Crystal	Space group	Functional	Shear modulus [GPa]	Young's modulus [GPa]
CaPbSe2	#123	r2SCAN+rVV10	31	79
Hf3C2Cl2	#166	r2SCAN	35	87
Sc3MnC4	Immm	r2SCAN	133	315
BiV2SbO8	#5	r2SCAN	19	43
TaRuSb	#216	r2SCAN	78	206
indium antimonate (InSbO4)	#65	r2SCAN+rVV10	84	219
Mg4Te3I2	#119	r2SCAN+rVV10	9	24
TiV2O7	#148	r2SCAN+U+rVV10	35	73
GdAu3O6	P63/mmc	r2SCAN	31	86
AuAlTe2	#72	r2SCAN+rVV10	15	37
Pd2B	#60	r2SCAN	49	134
CuAu-ordered copper aluminum diselenide	-	r2SCAN	31	81
CaLaO(O2)F	Cm	r2SCAN	38	101
Co3P	P4/nmm	r2SCAN	115	296
Ge2SiAs	#166	r2SCAN+rVV10	36	86
Gd2ZrO5	#63	r2SCAN	44	120
CdSiTe3	#162	r2SCAN+D3	9	25
Nb4C3O2	R-3m	r2SCAN	88	211
BaMg2Cd2Te5	P-4m2	r2SCAN	12	33
Ti(NH3)2(CH4)F4·H2O	#1	r2SCAN+rVV10	4	10
ScPd2Au	P4/mmm	r2SCAN+rVV10	70	184
LiSb3O8	#14	r2SCAN	83	208
MnAlSi	#123	r2SCAN+rVV10	155	367
α-pentatantalum trisilicide	-	r2SCAN	146	362